Within detailed balance with unit sticking on r2SCAN+rVV10//rev-vdW-DF2, CH2CCHC(CH2)OH adsorbed on Mo(111) (remark: the same calculation in rev-vdW-DF2 missed its lab check on binding energies) is found to have a log10 of the desorption rate constant in s⁻¹ (200 °C) of -27.6, a log10 of the desorption rate constant in s⁻¹ (300 °C) of -19.3 and a log10 of the desorption rate constant in s⁻¹ (400 °C) of -13.5.